Computed values

Ga3SiCN3 [Pm] was studied in r2SCAN, where its rms displacement at 298 K (C, a) equals 0.059 Å, its rms displacement at 298 K (C, b) equals 0.056 Å, its rms displacement at 298 K (C, c) equals 0.059 Å, its rms displacement at 298 K (N, a) equals 0.058 Å, its rms displacement at 298 K (N, b) equals 0.060 Å and its rms displacement at 298 K (N, c) equals 0.059 Å.
orthorhombic Fe5Pt6Ga [No. 71] was studied in r2SCAN + spin-orbit coupling, where its orbital moments (spins along b, Ga) equals -0.003 μB and its orbital moments (spins along a, Ga) equals -0.007 μB.
Within r2SCAN, tetragonal MgIrIn4 [No. 140] is found to have a field gradient Vzz (Ir) of 8.63 ×10²¹ V/m² and a field gradient's asymmetry (Ir) of 0.00.
Within r2SCAN with HSE06 band edges, Mn at the Y position in monoclinic Ba2Y2O5 [No. 12] (in the growth regime where the defect forms most readily) (remark: further charges may be stable) is found to have a formation energy with Fermi level in mid gap of 1.89 eV.